First-principles data

Within r2SCAN+SOC, a neutral vacant silicon site (site 1 of 2) in TaSi3C4 (space group Amm2) (32-atom cell, from the pure elements) (remark: doubtful: it includes the strain energy of another functional's geometry) is found to have a ΔEf of 2.41 eV.

Cl substituting for O (3-fold site) in SrTi2Nb2O6 (space group Cmmm) (1 in 18) was studied in GGA-PBEsol, where its energy of substitution equals 3.04 eV.

Within PET-MAD-S 1.6 (machine-learned potential), a (11-20)-oriented surface of WNbTa2C3 (space group R3m) (6.2 Å film) is found to have a specific surface energy of 3.49 J/m2.

Within LDA, a chlorine-on-fluorine substitution (site 1 of 2) in ZrIn2F6 (space group C2/m) (1 in 18) is found to have a calculated max. energy gap near EF of 2.698 eV and a calculated HOMO-LUMO energy gap ΔEHL of 2.698 eV.

Within MACE-MPA-0 (machine-learned potential), a (110)-oriented surface of AlFeMnTi (space group F-43m) (4.1 Å film) is found to have a specific surface energy of 2.07 J/m2.

Ga6InSb7 (space group P1) was studied in TASK, where its calculated max. energy gap near EF equals 0.620 eV and its calculated HOMO-LUMO energy gap ΔEHL equals 0.620 eV.

Within MEAM (force field), Cu4Ni5 (space group I4/mmm) is found to have a G_Hill of 73.11 GPa, an aggregate Young's modulus Y (VRH) of 191.4 GPa, an elastic tensor component C11 of 288.0 GPa, an elastic tensor component C12 of 74.28 GPa, an elastic tensor component C13 of 139.0 GPa and an elastic tensor component C33 of 221.2 GPa.

A (100)-oriented surface of NpOSe (space group P4/nmm) (3.8 Å film) was studied in PBEsol+SOC (remark: doubtful), where its near-Fermi-level density of states (DOS, window half-width ≈ 0.2 eV) equals 2.215 states/eV per atom.